Simulation summary

## amorphous HfO2 surface with an OH density of 6.7 nm⁻², reaction HfCl4 → HfCl3* + Cl* at a full inhibitor layer of pinacolborane (bound by HBpin + H* → BC6H12O2* + H2; 3.3 per nm²), less one molecule per cell,, 1.19 nm² of surface per supercell
HSE06-D3(BJ)//r2SCAN+rVV10 results
remark: not checked against measurements; one patch of a glass that a learned potential made
reaction energy from the separated reactants to the adsorbed products: -1.48 eV

## TiN(111) ending in a complete oxygen layer at the would-be nitrogen sites, with every third O atom bonded to H, reaction O-H* + Ru(C6H6)(chd) → O-Ru(chd)(C6H6·H)* (Ru(C6H6)(chd) = (benzene)(1,3-cyclohexadiene)ruthenium), 0.93 nm² of surface per supercell
RPBE//r2SCAN+rVV10 results
remark: not checked against measurements
reaction energy from the separated reactants to the adsorbed products: 2.29 eV

## clean W(110) surface, reaction C11H26NSi* + H2 → C11H27NSi + H* at a full inhibitor layer of (dimethylamino)dimethyl(octyl)silane (bound by SiMe2(nOct)(NMe2) → SiC11H26N* + CH3*; 1.3 per nm²), 1.48 nm² of surface per supercell
rev-vdW-DF2//r2SCAN+rVV10 results
remark: r2SCAN+rVV10 missed its lab check on layers' densities and losses; the reference surface relaxed to a lower form
reaction energy from the separated reactants to the adsorbed products: 0.50 eV
energy of the separated products relative to the separated reactants: 1.95 eV
energy of desorption of the volatile product: 1.45 eV

## amorphous SiO2 surface with an OH density of 4.1 nm⁻², reaction O-H* + AlHMe2 → O-AlHMe* + CH4 (AlHMe2 = hydridodimethylaluminium), 1.45 nm² of surface per supercell
HSE06-D3(BJ)//r2SCAN+rVV10 results
remark: not checked against measurements; one patch of a glass that a learned potential made; the gaseous product is hardly bound there; the slab has a lower form
reaction energy from the separated reactants to the adsorbed products: -2.05 eV

## clean Cu(110) surface, reaction RuO4 → RuO3* + O*, 1.08 nm² of surface per supercell
optB88-vdW//r2SCAN+rVV10 results
remark: not checked against measurements
adsorbed-product state energy with respect to the isolated reactants (with annealing of the surface): -3.79 eV